Calculated properties

With HSE06 ΔSCF on r2SCAN geometries, we obtain for Liᵢ-Li_{Ga} in GaN (gallium nitride) (charge -1, atom: N with 3 Ga at 1.90 to 1.92 Å and 2 Li at 1.90 to 2.23 Å, 1.9 Å from the defect) (remark: such values missed their lab check) a change in nitrogen 1s binding energy from its perfect-crystal value of -1.09 eV.
With DFT-r2SCAN, we obtain for platinum diffusion by exchange with a vacancy in Nb₂N (diniobium nitride) [P-31m] (occupying the Nb lattice site, associated with a missing Nb atom) (remark: this method missed its lab check) an activation energy of diffusion at a fixed vacancy concentration of 2.84 eV.
With ωB97X-D3(BJ), we obtain for gaseous Ti(OH)F3 a dipole moment of 2.52 D.
With r2SCAN ΔSCF, we obtain for Liᵢ-Ge_{Si} in α-quartz silica [P3₂21] (charge +1, atom: Li with 4 O at 1.93 to 1.98 Å and 2 Si at 2.56 to 2.59 Å, part of the defect) (remark: such values missed their lab check, which had only other elements) a Li 1s binding energy minus that of interstitial lithium in charge state +1 of -0.13 eV, an initial-state component of the Li 1s XPS chemical shift, referenced to the lithium interstitial in the +1 charge state of -0.10 eV and a final-state contribution to the Li 1s core-level shift relative to interstitial Li in charge state +1 of -0.03 eV.
With RPBE//rev-vdW-DF2, we obtain for the step in which adsorbed cyclo[CCCHCHCHCH] gives up H to the Si/Ti-terminated TiSi₂(131) surface of the C54 phase (axes a < b < c), leaving cyclo[CCCCHCHCH]* (remark: not checked against measurements) a reaction energy with each species adsorbed separately of 0.71 eV.
Calculations on NbOI₂-structured NbOI₂ in the monolayer limit (-1% isotropic in-plane strain, all dipoles reversed in unison, cell fixed along the path) with r2SCAN+rVV10 (remark: not checked against measurements) yield a ΔE_sw of 0.70 meV per 8-atom cell.
Calculations on a Zn atom (bonded to 4 O; 2.68 Å from the defect) at interstitial H (charge -1; as a hydroxyl; nearest metals Zn at 2.4 Å, Zn at 2.6 Å, Zn at 2.7 Å, Zn at 2.9 Å and Zn at 3.0 Å) in a-In-Zn-O (cation ratio In:Zn = 1:5) with HSE06 on r2SCAN geometries (remark: such values missed their lab check; a learned potential made the glass; it may ionize in a larger cell; metals trap two of the electrons, and in HSE06 such forms are almost never as stable as charge +1) yield a zinc-67 quadrupolar coupling C_Q of 20.3 MHz.
With DFT-PBEsol, we obtain for interstitial C in alpha-Al2O3 [R-3c] (charge -2) a shortest C–O interatomic distance of 1.51 Å, a bond-stretching force constant k between C and its nearest O neighbor of 18.8 eV/Å², a shortest C–Al interatomic distance of 1.88 Å, a bond-stretching force constant k between C and its nearest Al neighbor of 15.6 eV/Å², a separation of carbon from its 2nd nearest neighbouring aluminum atom of 1.96 Å and a C–Al stretching force constant for the 2nd nearest Al atom of 9.7 eV/Å².
With RPBE//rev-vdW-DF2, we obtain for the reaction Hf(CH3)2Cp2(g) + 1/3 Si3H8(g) → HfSi(s) + 2 CpH(g) + 1/2 C2H4(g) + 1/3 H2(g) + CH4(g) (remark: this method missed its lab check, putting depositions too far uphill) an E_elec(products) − E_elec(reactants) of -0.10 eV, a Gibbs free energy of reaction at 200 °C and 1 bar partial pressure of each gas of -1.61 eV, a Gibbs free energy of reaction at 300 °C and 1 bar partial pressure of each gas of -1.93 eV and a Gibbs free energy of reaction at 400 °C and 1 bar partial pressure of each gas of -2.24 eV.
With TASK, we obtain for an O-vacancy–N complex near the interface of HfO₂ on SiO₂ on Si(001) (a-SiO₂, 0.1 Å from interface 1 = upper Si(001) surface in contact with SiO₂) (remark: one site in one model; shallow levels aren't counted) a thermodynamically stable charge state across the entire band gap of Si of -1 e.
Calculations on the band of the bend of CH bonded to two C and Pt (mixed with the bend of CH bonded to two C and Ir; the 3rd highest in wavenumber of 4 such; 2 modes per cell) at the reacting site after the step Pt(MeCp)Me3 → Pt(MeCp)Me2* + Me* on bare Ir(111) (1.0 nm² cell) with r2SCAN+rVV10 (remark: such values missed their lab check in r2SCAN+rVV10; other bonds also changed, which the equation doesn't show; the product may have lower forms) yield a lower end of the band's harmonic frequency range of 905 cm⁻¹ and an upper end of the band's harmonic frequency range of 925 cm⁻¹.
Calculations on Cu solute at the Σ9(114)[1-10] STGB in bcc W (solute coverage of one atom per 0.85 nm²) with DFT-r2SCAN (remark: not checked against measurements) yield a surface segregation energy from a substitutional site in bulk W, solute left at its as-cleaved site (negative if bound) of -2.18 eV.
With DFT-HSE06, we obtain for C on O's site next to W on Hf's site in HfZrO4 [Pc] (polar orthorhombic phase, Hf and Zr in alternate (001) planes, charge -1, spin 1/2, on the O site with 1 Hf and 2 Zr at a mean 2.11 Å, about C1 symmetry, nucleus: Zr with 6 O at 2.05 to 2.25 Å and 1 C at 2.22 Å, 3.17 Å from the atom with the most spin) (remark: hardly checked against measurements for such a metal; the isotropic part is numerically unsure by about 3 MHz; the isotropic part lacks core polarization) a ⁹¹Zr hyperfine interaction tensor eigenvalue closest to zero of 7.32 MHz, a ⁹¹Zr principal hyperfine coupling constant of intermediate magnitude of 8.87 MHz and a largest-magnitude principal value of the ⁹¹Zr hyperfine tensor of 11.5 MHz.
With DFT-HSE06, we obtain for Ta_{Hf}-C_{O} in HfO₂ (hafnium oxide) [Pca2₁] (lowest-energy configuration for each charge state) (remark: its two charges lie on unlike sites or axes; not checked against measurements) a CTL (+3/-1) referenced to the valence band edge, cell volume changed hydrostatically by -1.5% of 2.840 eV, a CTL (+3/-1) referenced to the valence band edge, cell volume changed hydrostatically by +1.5% of 2.856 eV, a (+3/-1) charge transition level above the VBM at -2% biaxial strain in the (001) plane of 2.800 eV, a (+3/-1) charge transition level above the VBM at +2% biaxial strain in the (001) plane of 2.885 eV, a thermodynamic transition level ε(+3/-1) relative to the valence band maximum, uniaxial stress along [100] giving -1% strain of 2.832 eV and a thermodynamic transition level ε(+3/-1) relative to the valence band maximum, uniaxial stress along [100] giving +1% strain of 2.858 eV.
With DFT-HSE06, we obtain for Sc_{Mg}-Ga_{Mg} in MgO (magnesium oxide) (charge +1, spin 1/2, about C2v symmetry, nucleus: Mg with 6 O at 2.08 to 2.11 Å, 4.13 Å from the atom with the most spin, mean of 2 alike) (remark: this charge is never the stable one; the isotropic part lacks core polarization) an isotropic HFCC of magnesium-25 of -4.48 MHz and a b(²⁵Mg) = (A∥ − a)/2 of -0.24 MHz.
With PBEsol on HSE06 geometries, we obtain for a Ge dangling bond (backed by three Ge) with N in place of the Ge (charge 0; 1.2 Å into the Ge from the interface; nearest its centre are N at 0.0 Å, Ge at 1.9 Å and Ge at 1.9 Å) in a stack of Al₂O₃ on (001)-oriented Ge (remark: atoms' shifts narrowly missed their lab check; one small model of the interface) a mean defect-induced chemical shift of the germanium 2p binding energy (initial state, 2 atoms, lower-valued of 2 environments at 1.9 Å from the defect centre) of 0.30 eV, a defect-induced ΔE_B(Ge 2p) (initial state, one atom 1.9 Å from the defect center, higher of 2 distinct values there) of 0.40 eV, a defect-induced O 1s core-level binding-energy shift without final-state effects, for an individual atom 3.2 Å from the defect centre of 0.30 eV, an average initial-state Ge 2p BE shift due to the defect for 2 atoms 3.3 Å from its center of -0.04 eV, a defect-induced O 1s core-level binding-energy shift without final-state effects, for an individual atom 3.5 Å from the defect centre of -0.11 eV and an average initial-state Ge 2p BE shift due to the defect for 2 atoms 3.6 Å from its center of 0.04 eV.